At the r2SCAN+rVV10 level, InOBr on GaGeTe shows a binding energy between the layers of 10.8 meV/Å^2, an interface spacing of 3.65 Å and an interface dipole potential step of 0.0711 eV.
According to r2SCAN+rVV10, a TeO2/In2Se3-oct heterobilayer has a binding energy between the layers of 13.5 meV/Å^2, an interface spacing of 3.15 Å and an interface dipole potential step of -0.0461 eV.
At the r2SCAN+rVV10 level, an AlOCl/GaSe heterobilayer shows a binding energy between the layers of 10.8 meV/Å^2, an interface spacing of 3.51 Å and an interface dipole potential step of -0.0784 eV.
At the r2SCAN+rVV10 level, a CaI2/HfS3 heterobilayer shows a binding energy between the layers of 11.3 meV/Å^2, an interface spacing of 3.59 Å and an interface dipole potential step of -0.0266 eV.
According to r2SCAN+rVV10, a PtSeS/GeSe heterobilayer has a binding energy between the layers of 19.6 meV/Å^2, an interface spacing of 3.13 Å and an interface dipole potential step of 0.303 eV.
At the r2SCAN+rVV10 level, WTeS on In2Se3-tet shows a binding energy between the layers of 14.9 meV/Å^2, an interface spacing of 3.38 Å and an interface dipole potential step of 0.0229 eV.
According to r2SCAN+rVV10, a PbI2/Mo0.5W0.5Te2 heterobilayer has a binding energy between the layers of 11.6 meV/Å^2, an interface spacing of 3.86 Å and an interface dipole potential step of -0.0275 eV.
At the r2SCAN+rVV10 level, a Mo0.25W0.75Se2/Sb2Te3 heterobilayer shows a binding energy between the layers of 15.9 meV/Å^2, an interface spacing of 3.62 Å and an interface dipole potential step of -0.0192 eV.
According to r2SCAN+rVV10, InSe on Cu2WS4 has a binding energy between the layers of 11.5 meV/Å^2, an interface spacing of 3.30 Å and an interface dipole potential step of -0.0197 eV.
At the r2SCAN+rVV10 level, a WSe2/HfS2 heterobilayer shows a binding energy between the layers of 15.7 meV/Å^2, an interface spacing of 3.46 Å and an interface dipole potential step of -0.0663 eV.
At the r2SCAN+rVV10 level, BiOCl on HfNI shows a binding energy between the layers of 13.2 meV/Å^2, an interface spacing of 3.49 Å and an interface dipole potential step of -0.0151 eV.
At the r2SCAN+rVV10 level, Ca(OH)2 on InSe shows a binding energy between the layers of 10.9 meV/Å^2, an interface spacing of 2.43 Å and an interface dipole potential step of -0.126 eV.
At the r2SCAN+rVV10 level, a BN/GeS heterobilayer shows a binding energy between the layers of 16.0 meV/Å^2, an interface spacing of 3.39 Å and an interface dipole potential step of -0.248 eV.
According to r2SCAN+rVV10, an InOBr/MoSi2N4 heterobilayer has a binding energy between the layers of 13.8 meV/Å^2, an interface spacing of 3.37 Å and an interface dipole potential step of 0.0435 eV.
According to r2SCAN+rVV10, a MoTe2/Bi2Te2Se heterobilayer (remark: unreliable, as it has next to no gap) has a binding energy between the layers of 15.4 meV/Å^2, an interface spacing of 3.75 Å and an interface dipole potential step of -0.0683 eV.
At the r2SCAN+rVV10 level, a MgAl2S4/WSi2N4 heterobilayer shows a binding energy between the layers of 16.4 meV/Å^2, an interface spacing of 3.34 Å and an interface dipole potential step of 0.0322 eV.